orthorhombic Bi$_2$ZrO$_5$ (Cmc2$_1$), lattice fixed to that of Bi$_2$TiO$_5$ | PET-OMat-S (machine-learned potential) | lowest zone-centre optic mode frequency (negative when imaginary): 67.18 1/cm
rhombohedral SnGeSb$_2$S$_5$ (R3m) | HSE06 | calculated band gap: 0.2 eV
In4AlP4Sb (Imm2), +1.5% uniaxial strain along [010], other dimensions held | PBEsol | lowest zone-centre optic mode frequency (negative when imaginary): 35.80 1/cm
hexagonal ZnWN$_2$ (P6$_3$/mmc), (10$\bar{1}$0) plane strained biaxially by -0.75% | HSE06 | calculated lowest direct band-gap energy E$_{dir}$: 2.387 eV
tetragonal La$_3$LuCu$_4$O$_4$ (I4mm) | r2SCAN | lowest zone-centre optic mode frequency (negative when imaginary): -57.30 1/cm
rhombohedral In$_3$Ga$_2$As$_4$Bi (R3m) | PBEsol | elastic tensor component C$_{33}$: 96.87 GPa | elastic tensor component C$_{44}$: 17.70 GPa | Poisson's ratio (Voigt–Reuss–Hill average): 0.320 | longitudinal wave speed c$_L$ in a polycrystal: 3.701 km s⁻¹ | transverse sound velocity v$_t$ of the polycrystalline aggregate: 1.904 km s⁻¹ | Θ$_D$ (elastic): 209.9 K
tetragonal AgInSe$_2$, uniaxial strain ε = -1.5% along [110] | r2SCAN+D4 | E$_{strained}$ − E$_{unstrained}$: 0.764 meV atom⁻¹ | uniaxial stress (tension positive): -0.581 GPa
cubic Cs$_2$HgPbCl$_6$ (Fm$\bar{3}$m) | PBEsol (remark: without LO-TO splitting) | highest phonon wavenumber at q = 0 (without LO–TO splitting): 266 1/cm
monoclinic Sr$_2$Ag$_2$S$_2$Se (C2/m) | r2SCAN | density ρ: 4.988 g/cc | nearest-neighbor distance averaged over all atoms: 2.673 Å | lattice parameter a: 14.67 Å | lattice parameter b: 4.350 Å | cell length c: 5.903 Å | lattice parameter β (conventional cell): 109.2 degrees
cubic TiTaMoIr (F$\bar{4}$3m) | rMS-RPBEl | formation energy per atom: -0.6 eV/atom
monoclinic AgPbBr$_3$ (Pm), (001) plane strained biaxially by +1.2% | r2SCAN | lowest zone-centre optic mode frequency (negative when imaginary): 12.68 1/cm | ⟨ε$_∞$⟩: 4.058 | zero-frequency electronic refractive index (directional average): 2.014
cubic CuAgZnIn (F$\bar{4}$3m) | r2SCAN+SOC (remark: doubtful) | average v$_F$: 15.61 10⁵ m/s
monoclinic In$_3$AlN$_3$As (Cm), lattice fixed to that of In$_3$AlN$_3$P | PET-OMat-S (machine-learned potential) | lowest zone-centre optic mode frequency (negative when imaginary): 85.86 1/cm
tetragonal Cu$_2$CaSiSe$_4$ (I$\bar{4}$2m) | optB88-vdW | formation energy per atom: -0.7 eV/atom
monoclinic ZnSbAs$_2$ (Cm) | PET-OMAD-S (machine-learned potential) | bulk modulus: 63 GPa
hexagonal NaAgLiSb (P6$_3$mc) | r2SCAN (remark: doubtful: the cell and its end members may not have kept one structure) | mixing energy relative to Na$_2$LiSb and Ag$_2$LiSb in the P63/mmc structure: -5.352 meV atom⁻¹
tetragonal In$_2$GaAl$_2$Sb$_5$ (I$\bar{4}$m2) | SevenNet-l3i5 (machine-learned potential) (remark: without LO-TO splitting) | highest phonon wavenumber at q = 0 (without LO–TO splitting): 273 1/cm
hexagonal Fe$_3$PbGe$_2$ (P$\bar{6}$m2), lattice fixed to that of Fe$_3$Sn$_2$Pb | PBEsol | electronic density of states near the Fermi level (within about 0.2 eV): 0.713 states/eV per atom | spin polarization around the Fermi energy: -7.08 % | largest atomic spin magnetic moment: 2.342 μB
tulameenite (FePt$_2$Cu) | PBEsol+SOC | total magnetic moment per atom: 0.9 μB per atom
monoclinic Na$_2$YBiSe$_4$ (P2/m) | SOGGA11 | m$_e$*: 0.32 m₀
MnPt2Ga (P4/mmm) | PBEsol (remark: not the ground state) | lowest zone-centre optic mode frequency (negative when imaginary): 71.51 1/cm
BaRhSiO6 (P312) | LDA+U | total magnetic moment per atom: 0.1 μB per atom
orthorhombic NOF (P2$_1$2$_1$2$_1$), pressure: 3 GPa | r2SCAN+D3(BJ) (remark: doubtful: the cells may differ in a second way, such as a distortion that only some of them made, so their differences needn't come from the stated change; without LO-TO splitting) | highest phonon wavenumber at q = 0 (without LO–TO splitting): 2167 1/cm
tetragonal LaYCdZn (P4mm) | N12 (remark: without LO-TO splitting) | highest phonon wavenumber at q = 0 (without LO–TO splitting): 137 1/cm